Relaxed structures from a DFT study of an ordered monolayer of the silanetriol C10H7F17O3Si (O-H* + R-Si(OH)3 → O-Si(OH)2R* + H2O, R = 1H,1H,2H,2H-perfluorodecyl) on hydroxylated monoclinic HfO2(001), with 7.6 bridging OH per nm²

They can include metastable forms, forms that only their symmetry keeps from distorting, and reference structures, such as a clean host or a free molecule. Many lattices were held, and may come from another functional. Learned potentials proposed many of the starting structures, and made any amorphous part.

A slab (10 C, 17 F, 9 H, 8 Hf, 20 O and 1 Si atoms), relaxed in rev-vdW-DF2 with the first 9 atoms held:
65
Lattice="5.0895 0 0 0 5.1842 0 0 0 48" pbc="T T F"
H 3.29 1.961 1
O 3.83 1.323 1.472
H 0.564 0.193 1.64
O 4.339 3.885 1.774
O 1.187 0.791 2.099
Hf 2.994 4.966 2.691
Hf 5.069 2.405 2.924
O 1.733 3.437 3.217
O 3.591 1.225 4.028
O 4.037 3.885 4.309
O 0.814 1.646 4.835
Hf 2.463 2.776 5.2
Hf 4.703 0.213 5.655
O 1.305 4.269 5.935
O 3.122 1.326 6.619
O 3.617 3.836 6.874
O 0.365 0.901 7.52
Hf 2.068 4.956 7.824
Hf 4.258 2.368 8.273
O 0.856 3.494 8.579
O 2.679 1.267 9.225
O 3.19 3.965 9.455
O 4.984 1.697 10.185
Hf 1.635 2.778 10.428
Hf 3.76 0.2 10.932
O 0.484 4.361 11.281
O 2.259 1.316 11.773
H 1.08 4.931 11.829
O 2.893 3.652 11.975
O 4.312 1.216 12.878
Si 3.03 2.382 13.114
H 0.114 1.426 13.294
O 1.617 1.962 13.987
H 4.814 3.798 14.128
C 3.866 3.384 14.513
H 3.223 4.257 14.73
H 1.546 2.438 14.838
H 4.678 1.659 15.621
C 4.109 2.587 15.802
H 3.165 2.273 16.274
F 1.011 3.805 16.33
C 4.862 3.389 16.844
F 4.177 4.535 17.171
F 0.968 1.587 17.777
C 0.072 2.568 18.138
F 3.994 1.967 18.521
F 1.805 3.964 18.976
C 0.647 3.352 19.367
F 4.83 4.307 19.727
F 1.847 1.495 20.253
C 0.943 2.448 20.622
F 4.87 1.835 20.991
F 2.716 3.763 21.507
C 1.522 3.217 21.871
F 0.658 4.215 22.218
F 2.539 1.26 22.745
C 1.732 2.294 23.126
F 0.516 1.795 23.5
F 3.384 3.798 24.03
C 2.41 2.923 24.409
F 0.832 4.678 24.882
F 2.989 1.887 25.088
C 1.5 3.652 25.448
F 0.615 2.799 26.006
F 2.294 4.146 26.427

A slab (10 C, 17 F, 9 H, 8 Hf, 20 O and 1 Si atoms), relaxed in rev-vdW-DF2 with the first 9 atoms held:
65
Lattice="5.0895 0 0 0 5.1842 0 0 0 48" pbc="T T F"
H 3.29 1.961 1
O 3.83 1.323 1.472
H 0.564 0.193 1.64
O 4.339 3.885 1.774
O 1.187 0.791 2.099
Hf 2.994 4.966 2.691
Hf 5.069 2.405 2.924
O 1.733 3.437 3.217
O 3.591 1.225 4.028
O 4.037 3.884 4.315
O 0.817 1.642 4.832
Hf 2.461 2.774 5.203
Hf 4.703 0.216 5.656
O 1.302 4.261 5.949
O 3.13 1.333 6.612
O 3.621 3.851 6.892
O 0.372 0.905 7.518
Hf 2.064 4.953 7.837
Hf 4.276 2.38 8.266
O 0.875 3.487 8.604
O 2.703 1.285 9.204
O 3.177 3.965 9.499
O 4.987 1.695 10.167
Hf 1.647 2.74 10.484
Hf 3.742 0.229 10.905
O 0.47 4.32 11.3
H 1.125 5.035 11.601
O 2.12 1.142 11.701
O 2.982 3.656 12.054
O 4.481 1.441 12.782
H 0.37 1.554 12.804
Si 3.547 2.775 13.337
H 2.073 1.224 13.927
H 5.022 4.644 13.992
O 2.352 2.097 14.26
C 4.579 3.784 14.516
H 0.324 3.144 14.847
H 2.969 4.945 15.491
C 3.785 4.249 15.747
F 0.092 0.955 16.187
H 3.328 3.389 16.259
C 4.683 4.964 16.74
F 0.689 4.184 17.047
F 2.947 1.036 17.743
C 3.934 0.134 18.064
F 3.347 4.164 18.504
F 0.273 1.89 18.783
C 4.79 0.734 19.231
F 0.683 5.025 19.551
F 3.072 2.032 20.271
C 3.974 1.044 20.543
F 3.301 5.1 20.907
F 0.548 2.546 21.373
C 4.857 1.496 21.763
F 0.566 0.449 22.125
F 3.383 3.105 22.727
C 4.036 1.945 23.027
F 3.117 0.981 23.326
F 0.793 3.103 24.011
C 4.902 2.199 24.307
F 0.388 1.03 24.709
F 3.565 3.966 25.267
C 4.111 2.762 25.536
F 3.132 1.91 25.913
F 4.98 2.905 26.564

A slab (10 C, 17 F, 9 H, 8 Hf, 20 O and 1 Si atoms), relaxed in rev-vdW-DF2 with the first 9 atoms held:
65
Lattice="5.0895 0 0 0 5.1842 0 0 0 48" pbc="T T F"
H 3.29 1.961 1
O 3.83 1.323 1.472
H 0.564 0.193 1.64
O 4.339 3.885 1.774
O 1.187 0.791 2.099
Hf 2.994 4.966 2.691
Hf 5.069 2.405 2.924
O 1.733 3.437 3.217
O 3.591 1.225 4.028
O 4.038 3.885 4.309
O 0.814 1.646 4.835
Hf 2.463 2.775 5.2
Hf 4.705 0.213 5.656
O 1.307 4.269 5.935
O 3.123 1.326 6.619
O 3.62 3.836 6.874
O 0.366 0.9 7.52
Hf 2.07 4.957 7.824
Hf 4.261 2.368 8.274
O 0.858 3.495 8.58
O 2.682 1.268 9.225
O 3.193 3.965 9.456
O 4.987 1.698 10.184
Hf 1.639 2.778 10.428
Hf 3.764 0.201 10.933
O 0.487 4.359 11.283
O 2.265 1.318 11.773
H 1.081 4.924 11.836
O 2.895 3.656 11.978
O 4.317 1.217 12.879
Si 3.034 2.383 13.115
H 0.12 1.428 13.294
O 1.622 1.958 13.987
H 4.817 3.798 14.13
C 3.87 3.383 14.517
H 3.228 4.256 14.739
H 1.551 2.433 14.838
H 4.667 1.641 15.607
C 4.117 2.579 15.801
H 3.174 2.278 16.285
F 1.032 3.788 16.299
C 4.899 3.358 16.84
F 4.226 4.494 17.219
F 1.024 1.526 17.678
C 0.148 2.502 18.101
F 4.082 1.898 18.508
F 1.926 3.849 18.884
C 0.786 3.241 19.328
F 5.002 4.19 19.778
F 2.012 1.361 20.086
C 1.132 2.297 20.534
F 5.079 1.661 20.926
F 2.419 4.139 21.418
C 1.805 2.984 21.808
F 2.752 2.117 22.261
F 4.987 4.176 22.595
C 0.865 3.31 23.021
F 0.283 2.157 23.46
F 2.17 5.131 23.867
C 1.603 3.952 24.247
F 2.582 3.1 24.676
F 4.78 5.088 25.18
C 0.703 4.253 25.493
F 0.196 3.115 26.013
F 1.477 4.848 26.432

A slab (20 C, 34 F, 22 H, 24 Hf, 58 O and 2 Si atoms), relaxed in rev-vdW-DF2 with the first 27 atoms held:
160
Lattice="-10.179 5.1842 0 -5.0895 -5.1842 0 0 0 48" pbc="T T F"
H -6.889 -3.223 1
H -11.978 1.961 1
H -6.889 1.961 1
O -6.349 -3.861 1.472
O -11.438 1.323 1.472
O -6.349 1.323 1.472
H -14.704 0.193 1.64
H -9.615 0.193 1.64
H -4.525 0.193 1.64
O -10.929 -1.299 1.774
O -5.84 -1.299 1.774
O -10.929 3.885 1.774
O -14.081 0.791 2.099
O -8.992 0.79 2.099
O -3.902 0.79 2.099
Hf -12.275 -0.218 2.691
Hf -7.185 -0.218 2.691
Hf -2.096 -0.218 2.691
Hf -5.11 -2.779 2.924
Hf -10.2 2.405 2.924
Hf -5.11 2.405 2.924
O -8.446 -1.747 3.217
O -3.356 -1.747 3.217
O -8.446 3.437 3.217
O -6.588 -3.959 4.028
O -11.677 1.225 4.028
O -6.588 1.225 4.028
O -11.23 -1.298 4.312
O -6.144 -1.296 4.31
O -11.229 3.886 4.307
O -4.278 -3.537 4.843
O -9.363 1.646 4.835
O -4.281 1.651 4.843
Hf -7.716 -2.411 5.202
Hf -2.624 -2.411 5.198
Hf -7.713 2.774 5.206
Hf -5.476 -4.975 5.66
Hf -10.558 0.211 5.657
Hf -5.486 0.219 5.657
O -8.868 -0.917 5.947
O -3.788 -0.912 5.926
O -8.866 4.269 5.94
O -7.057 -3.861 6.609
O -12.139 1.323 6.612
O -7.052 1.334 6.619
O -1.471 -1.355 6.865
O -11.635 -1.34 6.888
O -6.557 -1.347 6.876
O -4.738 -4.306 7.542
O -9.803 0.9 7.524
O -4.74 0.887 7.544
Hf -3.045 -0.254 7.811
Hf -13.192 -0.22 7.826
Hf -8.102 -0.225 7.84
Hf -5.923 -2.807 8.262
Hf -10.993 2.369 8.266
Hf -5.881 2.404 8.294
O -4.215 -1.751 8.561
O -9.28 -1.691 8.613
O -9.311 3.501 8.588
O -7.5 -3.925 9.19
O -12.562 1.284 9.208
O -7.469 1.284 9.232
O -1.928 -1.246 9.425
O -12.081 -1.19 9.475
O -6.961 -1.233 9.462
O -5.244 -3.462 10.249
O -10.27 1.716 10.198
O -5.163 1.774 10.224
Hf -3.464 -2.477 10.474
Hf -8.466 -2.439 10.525
Hf -8.551 2.822 10.46
Hf -1.387 0.165 10.803
Hf -11.513 0.227 10.948
Hf -6.369 0.235 10.858
O -4.528 -0.775 11.171
O -9.666 -0.809 11.314
O -9.725 4.408 11.294
H -14.159 -0.052 11.598
H -3.903 -0.107 11.592
H -9.043 -0.171 11.748
O -13.12 1.157 11.708
O -2.792 1.197 11.759
O -7.864 1.363 11.789
O -7.197 -1.393 11.928
O -2.113 -1.558 11.957
O -7.243 3.673 11.985
O -5.814 1.092 12.843
H -7.235 -1.531 12.891
O -10.846 1.477 12.922
H -4.888 1.225 13.126
Si -7.006 2.384 13.081
H -9.933 1.542 13.327
Si -11.874 2.783 13.321
H -10.275 -1.291 13.514
H -13.64 1.538 13.888
H -9.997 4.216 13.908
O -8.315 2 14.094
C -10.971 -1.755 14.233
O -2.958 -2.895 14.252
H -1.358 -0.268 14.447
C -10.946 3.981 14.419
H -11.569 -0.918 14.63
F -8.208 -1.121 14.669
H -8.218 2.336 15.003
H -4.549 1.871 15.076
C -10.134 -2.369 15.362
F -13.686 -0.489 15.735
C -9.036 -1.4 15.763
H -10.231 2.491 15.869
C -10.666 3.503 15.853
F -5.864 -1.325 16.204
F -9.574 -0.196 16.163
H -5.641 2.592 16.262
H -11.592 3.456 16.45
C -9.71 4.458 16.547
F -7.657 -3.159 16.55
F -5.227 -4.693 16.756
C -8.087 -1.899 16.882
F -7.139 0.31 16.993
C -6.815 -1.012 17.136
F -11.866 -0.814 17.735
F -8.696 2.665 17.737
C -9.118 3.966 17.902
F -8.81 -1.98 18.041
F -3.89 -1.55 18.134
F -4.657 0.532 18.056
F -13.175 0.935 18.133
C -12.977 -0.384 18.412
C -6.207 -1.209 18.566
C -4.75 -0.662 18.713
F -10.102 3.976 18.847
F -6.192 -2.541 18.856
F -2.227 0.298 19.354
F -7.006 -0.559 19.465
F -10.879 1.004 19.586
C -12.69 -0.517 19.948
F -10.387 -1.124 20.021
C -4.326 -0.438 20.209
C -11.225 -0.091 20.328
F -7.782 3.366 20.322
F -2.304 -1.676 20.374
C -2.775 -0.398 20.393
F -13.575 0.269 20.627
F -4.858 0.745 20.638
F -4.826 -1.45 20.977
F -8.769 0.859 21.261
F -7.57 -3.577 21.685
C -2.285 0.272 21.717
C -11.022 0.257 21.841
F -0.963 0.033 21.863
F -11.579 1.476 22.094
C -9.509 0.295 22.261
F -9.076 -0.98 22.466
F -11.661 -0.684 22.598
F -2.944 -0.249 22.779
F -9.367 2.439 23.342
C -9.226 1.115 23.562
F -7.955 0.88 23.959
F -10.069 0.737 24.551

A slab (20 C, 34 F, 22 H, 24 Hf, 58 O and 2 Si atoms), relaxed in rev-vdW-DF2 with the first 27 atoms held:
160
Lattice="-10.179 5.1842 0 -5.0895 -5.1842 0 0 0 48" pbc="T T F"
H -6.889 -3.223 1
H -11.978 1.961 1
H -6.889 1.961 1
O -6.349 -3.861 1.472
O -11.438 1.323 1.472
O -6.349 1.323 1.472
H -14.704 0.193 1.64
H -9.615 0.193 1.64
H -4.525 0.193 1.64
O -10.929 -1.299 1.774
O -5.84 -1.299 1.774
O -10.929 3.885 1.774
O -14.081 0.791 2.099
O -8.992 0.79 2.099
O -3.902 0.79 2.099
Hf -12.275 -0.218 2.691
Hf -7.185 -0.218 2.691
Hf -2.096 -0.218 2.691
Hf -5.11 -2.779 2.924
Hf -10.2 2.405 2.924
Hf -5.11 2.405 2.924
O -8.446 -1.747 3.217
O -3.356 -1.747 3.217
O -8.446 3.437 3.217
O -6.588 -3.959 4.028
O -11.677 1.225 4.028
O -6.588 1.225 4.028
O -11.232 -1.299 4.316
O -6.144 -1.298 4.31
O -11.23 3.887 4.31
O -4.276 -3.54 4.842
O -9.366 1.648 4.837
O -4.276 1.645 4.836
Hf -7.717 -2.411 5.203
Hf -2.624 -2.414 5.2
Hf -7.717 2.775 5.208
Hf -5.477 -4.971 5.663
Hf -10.561 0.212 5.66
Hf -5.483 0.218 5.652
O -8.868 -0.916 5.944
O -3.792 -0.924 5.939
O -8.872 4.267 5.952
O -7.056 -3.858 6.611
O -12.14 1.326 6.613
O -7.046 1.333 6.606
O -11.64 -1.337 6.9
O -6.554 -1.346 6.88
O -1.471 -1.345 6.873
O -4.735 -4.293 7.549
O -9.805 0.898 7.528
O -4.731 0.892 7.529
Hf -13.202 -0.232 7.843
Hf -8.099 -0.222 7.837
Hf -3.046 -0.249 7.816
Hf -5.922 -2.797 8.27
Hf -10.993 2.375 8.262
Hf -5.874 2.396 8.285
O -9.27 -1.704 8.599
O -4.229 -1.724 8.604
O -9.308 3.491 8.603
O -7.488 -3.924 9.194
O -12.57 1.282 9.207
O -7.451 1.3 9.195
O -1.936 -1.247 9.439
O -12.085 -1.208 9.509
O -6.975 -1.211 9.471
O -10.293 1.737 10.184
O -5.15 1.732 10.213
O -5.24 -3.46 10.269
Hf -3.466 -2.471 10.501
Hf -8.474 -2.434 10.515
Hf -8.533 2.766 10.496
Hf -1.372 0.159 10.808
Hf -11.504 0.241 10.911
Hf -6.422 0.256 10.893
O -9.674 -0.811 11.245
O -4.583 -0.831 11.303
O -9.701 4.388 11.306
H -14.14 -0.062 11.597
H -9.029 -0.094 11.566
H -3.934 -0.182 11.699
O -13.108 1.152 11.715
O -8.024 1.196 11.666
O -2.765 1.208 11.771
O -2.093 -1.545 11.974
O -7.247 -1.39 11.993
O -12.259 -1.518 12.07
H -6.753 -1.982 12.585
O -5.718 1.357 12.852
H -4.738 1.419 12.93
O -10.797 1.477 12.866
H -9.831 1.579 13.045
Si -6.626 2.745 13.322
Si -11.784 2.807 13.319
H -9.878 -0.913 13.598
H -9.883 4.249 13.802
H -13.517 1.538 13.964
O -7.875 2.185 14.25
C -10.546 -1.385 14.334
O -13.001 2.297 14.292
C -10.783 3.973 14.375
H -1.208 -0.29 14.491
H -7.82 1.236 14.476
F -7.816 -0.723 14.766
H -11.143 -0.573 14.784
H -9.192 -2.98 15.043
C -9.689 -2.067 15.411
F -13.584 -0.26 15.614
H -9.794 2.51 15.662
C -10.37 3.441 15.755
C -8.597 -1.117 15.866
F -5.354 -1.193 16.196
H -10.282 -2.353 16.296
F -9.141 0.038 16.385
H -11.245 3.243 16.395
F -7.194 -2.927 16.482
C -9.498 4.461 16.46
F -5.161 -4.804 16.81
C -7.59 -1.686 16.904
F -6.585 0.506 16.909
C -6.29 -0.815 17.116
F -8.076 2.802 17.38
F -11.775 -0.11 17.559
C -8.771 3.93 17.733
F -4.073 0.692 17.906
F -8.251 -1.824 18.093
F -3.361 -1.388 18.212
C -12.853 -0.258 18.397
C -5.683 -0.956 18.551
F -13.462 0.951 18.551
C -4.211 -0.427 18.678
F -9.717 3.582 18.661
F -5.685 -2.273 18.896
F -1.666 0.515 19.279
F -6.478 -0.255 19.414
F -9.947 -0.404 19.56
C -12.303 -0.707 19.797
F -6.885 3.153 19.754
F -11.192 1.411 19.858
C -3.817 -0.063 20.154
C -11.026 0.107 20.223
C -2.268 -0.009 20.385
F -4.357 1.156 20.453
F -1.814 -1.279 20.577
F -13.28 -0.523 20.732
F -4.343 -0.998 20.998
F -8.926 1.603 21.333
F -7.134 -3.027 21.412
C -1.821 0.843 21.617
F -5.586 -4.526 21.815
F -8.403 -0.497 21.834
C -10.723 0.067 21.758
C -9.262 0.525 22.105
F -10.894 -1.211 22.211
F -11.606 0.885 22.401
F -2.491 0.446 22.724
C -9.053 0.939 23.597
F -7.73 1.104 23.824
F -9.683 2.099 23.873
F -9.52 -0.027 24.423

A slab (20 C, 34 F, 22 H, 24 Hf, 58 O and 2 Si atoms), relaxed in rev-vdW-DF2 with the first 27 atoms held:
160
Lattice="-10.179 5.1842 0 -5.0895 -5.1842 0 0 0 48" pbc="T T F"
H -6.889 -3.223 1
H -11.978 1.961 1
H -6.889 1.961 1
O -6.349 -3.861 1.472
O -11.438 1.323 1.472
O -6.349 1.323 1.472
H -14.704 0.193 1.64
H -9.615 0.193 1.64
H -4.525 0.193 1.64
O -10.929 -1.299 1.774
O -5.84 -1.299 1.774
O -10.929 3.885 1.774
O -14.081 0.791 2.099
O -8.992 0.79 2.099
O -3.902 0.79 2.099
Hf -12.275 -0.218 2.691
Hf -7.185 -0.218 2.691
Hf -2.096 -0.218 2.691
Hf -5.11 -2.779 2.924
Hf -10.2 2.405 2.924
Hf -5.11 2.405 2.924
O -8.446 -1.747 3.217
O -3.356 -1.747 3.217
O -8.446 3.437 3.217
O -6.588 -3.959 4.028
O -11.677 1.225 4.028
O -6.588 1.225 4.028
O -11.231 -1.299 4.314
O -6.144 -1.295 4.309
O -11.228 3.886 4.305
O -4.276 -3.536 4.843
O -9.366 1.649 4.839
O -4.281 1.652 4.84
Hf -7.719 -2.407 5.199
Hf -2.622 -2.411 5.198
Hf -7.713 2.772 5.21
Hf -5.472 -4.976 5.656
Hf -10.557 0.209 5.66
Hf -5.487 0.221 5.656
O -8.87 -0.916 5.945
O -3.786 -0.91 5.922
O -8.862 4.273 5.942
O -7.055 -3.86 6.602
O -12.144 1.323 6.622
O -7.052 1.334 6.616
O -1.466 -1.357 6.86
O -11.637 -1.34 6.898
O -6.559 -1.344 6.872
O -4.738 -4.305 7.541
O -9.806 0.895 7.526
O -4.736 0.89 7.54
Hf -13.195 -0.221 7.83
Hf -8.102 -0.225 7.849
Hf -3.036 -0.243 7.798
Hf -5.931 -2.804 8.249
Hf -10.995 2.36 8.268
Hf -5.883 2.398 8.303
O -9.276 -1.696 8.617
O -4.216 -1.743 8.55
O -9.309 3.491 8.582
O -7.487 -3.925 9.178
O -12.572 1.283 9.234
O -7.455 1.271 9.228
O -1.93 -1.249 9.407
O -12.078 -1.188 9.49
O -6.954 -1.241 9.462
O -5.237 -3.453 10.232
O -10.269 1.683 10.194
O -5.151 1.776 10.231
Hf -3.492 -2.439 10.434
Hf -8.436 -2.47 10.524
Hf -8.607 2.894 10.502
Hf -1.321 0.125 10.793
Hf -11.478 0.193 10.937
Hf -6.387 0.258 10.853
O -4.531 -0.75 11.151
O -9.655 -0.813 11.305
O -9.748 4.38 11.262
H -3.889 -0.078 11.549
H -9.028 -0.171 11.73
H -13.906 0.34 11.675
O -13.207 1.108 11.738
O -2.752 1.165 11.752
O -7.87 1.405 11.792
O -2.142 -1.631 11.924
O -7.197 -1.386 11.924
O -12.306 -1.477 12.019
O -5.822 1.094 12.844
H -7.219 -1.531 12.886
O -10.884 1.465 12.926
H -4.894 1.21 13.132
Si -7.002 2.395 13.094
H -9.964 1.516 13.314
Si -11.865 2.809 13.324
H -10.27 -1.287 13.537
H -9.953 4.228 13.813
H -13.622 1.582 14.045
O -8.311 2.009 14.106
O -2.925 -2.821 14.305
C -10.954 -1.762 14.26
C -10.895 4.028 14.35
H -1.289 -0.209 14.369
F -8.211 -1.097 14.624
H -11.551 -0.933 14.674
H -8.183 2.271 15.036
H -4.528 1.852 15.076
C -10.095 -2.381 15.371
F -13.697 -0.309 15.622
C -8.978 -1.423 15.749
H -10.194 2.536 15.794
C -10.609 3.557 15.783
F -5.742 -1.429 16.035
F -9.5 -0.239 16.228
H -5.582 2.589 16.287
F -7.543 -3.199 16.389
H -11.529 3.527 16.388
C -9.634 4.492 16.481
C -7.956 -1.954 16.789
F -6.975 0.251 16.788
F -5.179 -4.717 16.862
C -6.665 -1.068 16.977
F -8.174 2.794 17.216
F -12.058 0.019 17.71
F -4.424 0.431 17.727
C -8.923 3.847 17.711
F -8.6 -2.078 17.99
F -3.721 -1.658 17.982
C -6.025 -1.21 18.399
C -4.548 -0.697 18.487
C -13.065 -0.406 18.534
F -9.867 3.334 18.557
F -6.032 -2.524 18.756
F -1.976 0.223 19.035
F -13.786 0.673 18.954
F -6.79 -0.494 19.278
F -10.102 -0.516 19.535
F -6.894 2.857 19.507
C -12.409 -1.065 19.805
C -4.107 -0.353 19.955
C -2.553 -0.334 20.14
F -11.469 1.09 20.229
F -2.117 -1.617 20.266
C -11.177 -0.238 20.328
F -4.613 0.872 20.282
F -4.626 -1.285 20.807
F -8.261 4.043 20.789
F -7.347 -3.401 21.249
C -2.05 0.458 21.39
F -0.723 0.243 21.534
F -9.144 1.215 21.575
F -8.415 -0.875 21.721
C -10.777 -0.538 21.811
F -10.792 -1.889 22.012
C -9.347 0.005 22.177
F -2.688 0.027 22.503
F -11.695 0.039 22.639
C -9.106 0.204 23.708
F -7.793 0.45 23.914
F -9.817 1.25 24.179
F -9.453 -0.913 24.389
